Ni₄CuSn₅ in No. 83
functional: DFT (LDA)
electronic density of states near the Fermi level (within about 0.2 eV): 0.519 states/eV per atom

RuCo₃Si₄ in No. 146, ε_[1-100] = +1%, uniaxial
functional: revPBE
electronic density of states near the Fermi level (within about 0.2 eV): 0.576 states/eV per atom
spin polarisation of the electronic states near the Fermi level: -47.66 %
largest local spin magnetic moment μ_spin: 0.278 Bohr magnetons

B2 NiAl in No. 221
functional: DFT-PBE
electronic density of states near the Fermi level (within about 0.2 eV): 0.411 states/eV per atom
average electron speed at the Fermi level: 7.378 10⁵ m/s

GePbCSn in Pmm2
functional: DFT-PBEsol
remark: doubtful: it relaxed to a cell whose proportions differ from the given one's by over 8%
electronic density of states near the Fermi level (within about 0.2 eV): 0.344 states/eV per atom
average electron speed at the Fermi level: 6.413 10⁵ m/s

ZrMoMn₂Ru₄ in No. 166
functional: DFT (LDA)
electronic density of states near the Fermi level (within about 0.2 eV): 0.776 states/eV per atom
spin polarisation of the electronic states near the Fermi level: 51.15 %
largest local spin magnetic moment μ_spin: 3.187 Bohr magnetons

WIrO4 in Cmmm, -2.4% uniaxial strain along [010]
functional: revTPSS
electronic density of states near the Fermi level (within about 0.2 eV): 0.276 states/eV per atom

HfWTi₂Si₄ in No. 6, under biaxial strain of -3% in the (001) plane
functional: DFT-PBEsol
electronic density of states near the Fermi level (within about 0.2 eV): 0.491 states/eV per atom
strain energy Es: 26.11 meV atom⁻¹
mean in-plane stress σ∥ (positive = tensile): -9.216 GPa

La₂Au₄CdGe in No. 166, under biaxial strain of +2.4% in the (10-10) plane
functional: DFT-PBE
remark: doubtful: the k-mesh, or the interpolation on it, may be too coarse
electronic density of states near the Fermi level (within about 0.2 eV): 0.470 states/eV per atom

LiVO2 in P4/mmm
functional: LAK
remark: not the ground state
electronic density of states near the Fermi level (within about 0.2 eV): 0.262 states/eV per atom
average electron speed at the Fermi level: 3.747 10⁵ m/s
spin polarisation of the electronic states near the Fermi level: 99.66 %
largest local spin magnetic moment μ_spin: 1.909 Bohr magnetons

Pt₃Al in No. 221
functional: AM05
electronic density of states near the Fermi level (within about 0.2 eV): 0.688 states/eV per atom
average electron speed at the Fermi level: 3.823 10⁵ m/s

TaTiNb₂Cu₄ in No. 99, under an applied pressure of 8 GPa
functional: vdW-DF2
electronic density of states near the Fermi level (within about 0.2 eV): 0.927 states/eV per atom

Te in Pm-3m, +2% biaxial strain in the (001) plane
functional: WC
electronic density of states near the Fermi level (within about 0.2 eV): 0.572 states/eV per atom
average electron speed at the Fermi level: 15.23 10⁵ m/s

Pd
functional: DFT-PBE
electronic density of states near the Fermi level (within about 0.2 eV): 2.247 states/eV per atom
average electron speed at the Fermi level: 2.752 10⁵ m/s
GH: 44.70 GPa
polycrystalline Young's modulus (Hill): 123.4 GPa
single-crystal elastic constant C11: 205.7 GPa
single-crystal elastic constant C12: 155.1 GPa
measured: shear modulus = 46.15 GPa (cubic, 298 K), Young's modulus = 112 GPa (in tension), C11 = 221 GPa (fcc, single crystal), C12 = 177.1 GPa (single crystal, 293 K, ultrasonic)

NaLaRu₂O₆ in No. 123
functional: DFT-PBEsol
electronic density of states near the Fermi level (within about 0.2 eV): 0.726 states/eV per atom
spin polarisation of the electronic states near the Fermi level: 13.38 %
largest local spin magnetic moment μ_spin: 0.317 Bohr magnetons

NiAs-type TiS, ε_[0001] = +0.5%, uniaxial
functional: optB88-vdW
electronic density of states near the Fermi level (within about 0.2 eV): 0.611 states/eV per atom
average electron speed at the Fermi level: 2.607 10⁵ m/s

HfZr₃TiN₅ in No. 8, ε_[001] = +2.4%, uniaxial
functional: DFT-PBE
electronic density of states near the Fermi level (within about 0.2 eV): 0.362 states/eV per atom

Sr₂NbTiO₆ in No. 123
functional: DFT-PBE
electronic density of states near the Fermi level (within about 0.2 eV): 0.194 states/eV per atom

Cr3TiSi4 in R3, on the lattice of Cr3MnSi4
functional: LAK
electronic density of states near the Fermi level (within about 0.2 eV): 0.475 states/eV per atom

NaGaSeTe in R3m
functional: rev-vdW-DF2
electronic density of states near the Fermi level (within about 0.2 eV): 0.835 states/eV per atom
average electron speed at the Fermi level: 3.594 10⁵ m/s

TaSi₄C₅ in No. 160
functional: DFT-PBEsol
electronic density of states near the Fermi level (within about 0.2 eV): 0.274 states/eV per atom

CoAgTe4 in P2/m, +1.5% biaxial strain in the (001) plane, other dimensions held
functional: rev-vdW-DF2
electronic density of states near the Fermi level (within about 0.2 eV): 0.555 states/eV per atom
strain energy Es: 3.773 meV atom⁻¹
mean in-plane stress σ∥ (positive = tensile): 1.570 GPa

IrCu₃ in No. 12
functional: DFT-PBE
electronic density of states near the Fermi level (within about 0.2 eV): 0.678 states/eV per atom
average electron speed at the Fermi level: 3.773 10⁵ m/s

RuAl2Co in Fm-3m, at 20 GPa
functional: DFT-r2SCAN
electronic density of states near the Fermi level (within about 0.2 eV): 0.335 states/eV per atom
average electron speed at the Fermi level: 6.646 10⁵ m/s

TiNbN₂ in No. 187, in the HfNbN₂ lattice
functional: DFT-PBEsol
electronic density of states near the Fermi level (within about 0.2 eV): 0.521 states/eV per atom
average electron speed at the Fermi level: 3.261 10⁵ m/s